Task: estimate the CCSD(T)//ωB97X-D3(BJ) result for cleavage of the MoS–F bond in gas-phase MoSF (remark: not checked against measurements; some of this molecule's thresholds have a large triples correction).
Answer: BDE at 0 K 5.71 eV

Q: What does B2GP-PLYP-D3(BJ)//ωB97X-D3(BJ) give for the dissociation of gaseous TaF3(NH2) into TaF3 and NH2 (remark: not checked against measurements)?
A: The BDE at 0 K is 3.71 eV.

Task: estimate the r2SCAN-D4//ωB97X-D3(BJ) result for cleavage of the CHF2–I bond in gas-phase CHF2I (remark: not checked against measurements).
Answer: BDE at 0 K 2.15 eV

Task: estimate the r2SCAN-D4//ωB97X-D3(BJ) result for cleavage of the SiH(OH)2–H bond in gas-phase SiH2(OH)2 (remark: not checked against measurements).
Answer: BDE at 0 K 3.80 eV

Task: estimate the PBE0-D3(BJ)//ωB97X-D3(BJ) result for cleavage of the GeBr2–H bond in gas-phase GeHBr2 (remark: not checked against measurements).
Answer: BDE at 0 K 1.35 eV

Task: estimate the B2GP-PLYP-D3(BJ)//ωB97X-D3(BJ) result for cleavage of the IrF2Cl–F bond in gas-phase IrF3Cl (remark: not checked against measurements).
Answer: BDE at 0 K 3.42 eV

Task: estimate the r2SCAN-D4//ωB97X-D3(BJ) result for the gas-phase dissociation PCl2(OiPr) → PCl(OiPr) + Cl (remark: not checked against measurements).
Answer: BDE at 0 K 3.54 eV

Q: What does ωB97M-V//ωB97X-D3(BJ) give for the gas-phase dissociation MoO2Cl(NEt2) → MoO2(NEt2) + Cl (remark: not checked against measurements)?
A: The BDE at 0 K is 4.27 eV.

Q: What does CCSD(T)//ωB97X-D3(BJ) give for the dissociation of gaseous InCl2(NH2) into InCl2 and NH2 (remark: not checked against measurements)?
A: The BDE at 0 K is 2.98 eV.

Task: estimate the ωB97M-V//ωB97X-D3(BJ) result for the dissociation of gaseous IrO(OH)2 into IrO(OH) and OH (remark: not checked against measurements).
Answer: BDE at 0 K 2.95 eV

Task: estimate the r2SCAN-D4//ωB97X-D3(BJ) result for the gas-phase dissociation nHexNH2 → CH3CH2CH2CH2CH2 + CH2NH2 (parent molecule: hexylamine) (remark: not checked against measurements).
Answer: BDE at 0 K 3.07 eV

Q: What does B2GP-PLYP-D3(BJ)//ωB97X-D3(BJ) give for the gas-phase dissociation SnCl4(NH3) → SnCl3(NH3) + Cl (remark: not checked against measurements)?
A: The BDE at 0 K is 3.34 eV.

Q: What does ωB97M-V//ωB97X-D3(BJ) give for the gas-phase dissociation ZnEt2(AsH3) → ZnEt2 + AsH3 (remark: not checked against measurements)?
A: The BDE at 0 K is 0.10 eV.

Q: What does B2GP-PLYP-D3(BJ)//ωB97X-D3(BJ) give for cleavage of the HfCl2–Br bond in gas-phase HfCl2Br (remark: not checked against measurements; spin-contaminated)?
A: The BDE at 0 K is 4.56 eV.

Task: estimate the PBE0-D3(BJ)//ωB97X-D3(BJ) result for the dissociation of gaseous HfF(NH3) into HfF and NH3 (remark: not checked against measurements).
Answer: BDE at 0 K 0.95 eV

Q: What does B2GP-PLYP-D3(BJ)//ωB97X-D3(BJ) give for the dissociation of gaseous ZrF4(PH3) into ZrF4 and PH3 (remark: not checked against measurements)?
A: The BDE at 0 K is 0.46 eV.

Task: estimate the CCSD(T)//ωB97X-D3(BJ) result for the gas-phase dissociation MoCp → Mo + Cp (remark: not checked against measurements).
Answer: BDE at 0 K 2.36 eV

Task: estimate the CCSD(T)//ωB97X-D3(BJ) result for the gas-phase dissociation LaEtCl2 → LaCl2 + C2H5 (remark: not checked against measurements).
Answer: BDE at 0 K 2.74 eV

Q: What does r2SCAN-D4//ωB97X-D3(BJ) give for the gas-phase dissociation GeMe3Cl → GeMe3 + Cl (remark: not checked against measurements)?
A: The BDE at 0 K is 4.44 eV.

Q: What does CCSD(T)//ωB97X-D3(BJ) give for cleavage of the RuH2–Cl bond in gas-phase RuH2Cl (remark: not checked against measurements; a species has a lower, rearranged form)?
A: The BDE at 0 K is 3.40 eV.

Task: estimate the B2GP-PLYP-D3(BJ)//ωB97X-D3(BJ) result for the gas-phase dissociation Ti(OiPr)2 → Ti(OiPr) + OiPr (remark: not checked against measurements; a ground state's spin is unsure).
Answer: BDE at 0 K 5.21 eV

Task: estimate the CCSD(T)//ωB97X-D3(BJ) result for the gas-phase dissociation BMeBr → BBr + CH3 (remark: not checked against measurements).
Answer: BDE at 0 K 2.70 eV

Q: What does PBE0-D3(BJ)//ωB97X-D3(BJ) give for the gas-phase dissociation Ge(CF3) → Ge + CF3 (remark: not checked against measurements; an atom's spin-orbit lowering may be too small)?
A: The BDE at 0 K is 2.47 eV.

Task: estimate the ωB97M-V//ωB97X-D3(BJ) result for the gas-phase dissociation Ru(CO)4(CNMe) → Ru(CO)4 + CNMe (CNMe: methyl isocyanide) (remark: not checked against measurements).
Answer: BDE at 0 K 1.56 eV